| formula | space group | case | method | remark | result |
|---|---|---|---|---|---|
| Zn3S2Te | P3m1 | (11-20) surface, 5.9 Å film | PET-OMAD-S+D3(BJ) (machine-learned potential) | - | surface energy 0.62 J/m² |
| HfZr2Pd | P4/mmm, tetragonal | - | r2SCAN | - | lattice constant a 3.283 Å; lattice constant c 7.584 Å |
| CdZn2SeTe2(100) surface | I-4m2, tetragonal | 10.7 Å slab | r2SCAN | - | electron affinity 3.73 eV |
| MgCd2SSe2(100) surface | Cmc21, orthorhombic | 6.3 Å slab | HSE06 | - | surface energy 0.35 J/m² |
| Y2IrAl3 | P63/mmc, hexagonal | Ca incorporated on the Y sublattice, 1 of 12 replaced | PBEsol | - | density of states within about 0.4 eV of the Fermi level 0.536 states/eV per atom |
| CsRbPdH4 | P-4n2, tetragonal | - | HSE06 | doubtful: it includes the strain energy of another functional's geometry | formation energy -0.35 eV per atom |
| FeAu4 | - | slab cut parallel to the (101) plane, approximately 8 Å thick, {551} in cubic notation, with copper replacing the outermost gold | HSE06 | - | density of states within about 0.2 eV of the Fermi level 0.281 states/eV per atom; spin polarisation near the Fermi level -13.65 %; largest spin moment on one atom 3.429 μB |
| chromium(III) nitride (CrN) | I4/m, tetragonal | (110) surface, 15.9 Å slab | r2SCAN | - | work function 4.73 eV |
| Sr2OTe | P4/nmm | neutral Sr vacancy (10-fold site), 32-atom cell | HSE06 | - | computed widest gap near the Fermi level 1.763 eV; computed gap between filled and empty levels 1.763 eV |
| WMoSiGe3 | Cm | - | r²SCAN+SOC | - | density of states within about 0.4 eV of the Fermi level 0.176 states/eV per atom |
| BaClBr | Pnma | neutral Br vacancy, 24-atom cell, from the pure elements | r²SCAN+D4 | - | formation energy 4.49 eV |
| Ce2Br5 | P21/m, monoclinic | - | PBEsol | doubtful: differences from other cells or methods may come from unequal k-meshes, smearings or other settings | spin polarisation near the Fermi level 92.37 % |
| Ti3Se4 | C2/m | (010) surface, 6.9 Å film | HSE06 | - | work function 4.87 eV |
| Sr2Ag3Zn | Fmmm | - | PBEsol | - | density of states within about 0.4 eV of the Fermi level 0.509 states/eV per atom |
| Zr4PtAg | P4/mmm, tetragonal | Ni incorporated on the Pt sublattice, 1 of 4 replaced | r2SCAN | - | lattice constant a 3.312 Å; lattice constant c 11.21 Å; mean distance from the doped site to its 8 nearest neighbours 2.840 Å; change in volume per atom -0.902 % |
| Y2AuCuSi2 | P-6m2 | - | r2SCAN | - | density of states within about 0.4 eV of the Fermi level 0.422 states/eV per atom |